{"formula": "hexagonal La2O3", "sg": "P-3m1", "case": "Zn on La's site, charge +1, spin 1, about Cs symmetry, nucleus: La with 7 O at 2.34 to 2.79 Å, 2.79 Å from the atom with the most spin, mean of 2 alike", "xc": "HSE06", "remark": "a lower, rearranged state exists; the isotropic part lacks core polarization", "isotropic ¹³⁹La hyperfine coupling a [MHz]": -5.95, "axial ¹³⁹La hyperfine coupling b (A∥ = a + 2b) [MHz]": -0.54}